Computed values

Crystal & Space group & System & Functional & Remark & Volume per atom [Å³ per atom] \\
\hline
Pt4Se3S & I-42m & - & LDA & - & 20.0 \\
Na3AuI2 & I4/mmm & - & r²SCAN+D3(BJ) & - & 30.4 \\
ScHf5 & P-62m & - & PET-MAD-S 1.6 (machine-learned potential) & - & 22.7 \\
Bi4As2TeSe3 & Cm & - & BEEF-vdW & - & 31.2 \\
MnCo4Cd2In & Pmmm & - & SevenNet-l3i5 (machine-learned potential) & doubtful: it relaxed to a cell whose proportions differ from the given one's by over 8% & 14.7 \\
InGaTe2 & P3m1 & ε_biax = -2.4% in the (0001) plane & r²SCAN+D3(BJ) & - & 32.0 \\
Al2PSb & R3m & at 2 GPa & MS-B86bl & - & 24.5 \\
Nb2PtCu & C2/m & - & vdW-DF2 & - & 17.0 \\